Simulation summary

compound & method & remark & result \\
\hline
asymmetric 34.3° tilt grain boundary about [110], (-6 6 5)/(1 -1 -3) in bcc Mo & PBEsol & not checked against measurements & grain boundary energy 2.15 J m⁻² \\
the (10-13) twin boundary in WC-type MoP & RPBE & not checked against measurements & grain boundary energy 1.274 J m⁻² \\
Σ19 (532)[-111] symmetric tilt grain boundary in fcc Cu & r2SCAN & this method missed its lab check & grain boundary energy 0.943 J m⁻²; V_xs/A 0.23 Å \\
rock-salt TaC Σ17 (223)[1-10] symmetric tilt grain boundary & PBEsol & not checked against measurements & grain boundary energy 2.299 J m⁻² \\
rock-salt MgO Σ17 (223)[1-10] symmetric tilt grain boundary & HSE06 & not checked against measurements & grain boundary energy 2.343 J m⁻² \\
[1-10] Σ3 asymmetric tilt GB of face-centered cubic Ir, boundary plane (11 11 -1)/(115) & r2SCAN & this method missed its lab check; may include another fault beside the boundary & grain boundary energy 1.185 J m⁻²; V_xs/A 0.18 Å \\
the (212) twin boundary in rutile SnO2 & r2SCAN & not checked against measurements & grain boundary energy 1.411 J m⁻²; boundary excess volume V_xs per unit area 0.02 Å \\
the Σ5 (430)/(100)[001] asymmetric tilt grain boundary in bcc Nb & PBEsol & the same calculation in r2SCAN missed its lab check; may depend on the cell's size & grain boundary energy 1.340 J m⁻² \\
asymmetric 46.4° grain boundary (12 -11 5)/(16 -3 -5) (Σ29) in bcc W & RPBE & not checked against measurements & grain boundary energy 2.49 J m⁻² \\
the asymmetric 54.0° grain boundary (-2 -11 8)/(-4 -1 2) (Σ63) in fluorite CoSi2 & RPBE & not checked against measurements; may depend on the cell's size & grain boundary energy 1.1 J m⁻² \\
Σ17 (223)[1-10] symmetric tilt grain boundary in rock-salt HfN & r2SCAN & not checked against measurements; a lower structure may exist & grain boundary energy 1.538 J m⁻²; V_xs/A 0.47 Å \\
[1-210] symmetric tilt grain boundary with boundary plane (30-32) in hcp Ti & r2SCAN & this method missed its lab check; may depend on the cell's size & grain boundary energy 0.626 J m⁻²; V_xs/A -0.02 Å \\
fcc Al Σ5 (210)[001] symmetric tilt grain boundary & RPBE & the same calculation in r2SCAN missed its lab check & grain boundary energy 0.497 J m⁻² \\
twin boundary on the (30-34) plane of WC-structure WC & PBEsol & not checked against measurements; a lower structure may exist & grain boundary energy 3.486 J m⁻² \\
Σ3 (111)[1-10] symmetric tilt grain boundary in CsCl-type RhAl & RPBE & not checked against measurements & grain boundary energy 1.452 J m⁻² \\
m-HfO2 (031) twin boundary & PBEsol & not checked against measurements & grain boundary energy 1.556 J m⁻² \\